Calculated properties

Crystal	Space group	System	Method	E_form [eV atom⁻¹]
LiIr2Zn4	I4/mmm	-	DFT (r2SCAN)	-0.29
Sm10Te19	P4_2/n	-	r2SCAN+rVV10	-1.52
Si2H2S3	P-42_1c	-	r2SCAN+rVV10	-0.51
Ba2SnS4	P2_1/c	-	r2SCAN+rVV10	-1.71
CaCuIn2	Cmcm	-	DFT (PBEsol)	-0.36
SnMoO4	I41md	-	DFT (r2SCAN)	-1.92
Sr16BeZn7P16	P1	-	DFT (r2SCAN)	-1.11
Fe2P-type Pd2Ge	-	treated as non-magnetic	DFT (r2SCAN)	-0.52
Sc2Ag2Zn15	R-3m	-	DFT (r2SCAN)	-0.20
MgZr3Tc2	P4/mmm	-	DFT (r2SCAN)	-0.30
Ag32Sn7ReSe32	Cm	-	r2SCAN+rVV10	-0.17
LuInO3	P6_3cm	-	r2SCAN+rVV10	-2.88
V6CoGe	Pm-3	-	DFT (r2SCAN)	-0.23
Lu2Ni2Zn	Immm	-	DFT (r2SCAN)	-0.48
Mn2Cr3O12	P2_1/c	-	r2SCAN+U	-1.72
Pt3Bi4Te2	C2/m	-	r2SCAN+D4	-0.32
Y2GaTe	Cmcm	-	DFT (r2SCAN)	-1.19
Ag2SnSeS2	Cmc2_1	-	HSE06+D3	-0.28
BaRhAs	P6_3/mmc	-	r2SCAN+rVV10	-0.89
Mn5Ge	P-3m1	-	DFT (r2SCAN)	-0.05
Al2GeTe	P-4m2	-	DFT (r2SCAN)	-0.26
antifluorite dipotassium telluride	-	-	DFT (r2SCAN)	-1.23
TiPd5Si	P4/mmm	-	r2SCAN+rVV10	-0.69
TiMoGaC	P-3m1	-	DFT (r2SCAN)	-0.52
Ti3Pd2	P4/mmm	-	DFT (r2SCAN)	-0.44
CaLaPd	Cmcm	-	r2SCAN+rVV10	-0.53
Nd8Cr7IrO24	P-1	-	r2SCAN+U	-3.04
Ti4MoTe4	I4/m	-	DFT (PBEsol)	-0.69
L12 VIr3	-	-	DFT (r2SCAN)	-0.54
BaGaAlTe4	P4/nbm	-	r2SCAN+rVV10	-0.99
HgCd2Te3	Cc	-	HSE06+D3	-0.38
SmPt3Zn2	P6/mmm	-	DFT (r2SCAN)	-0.90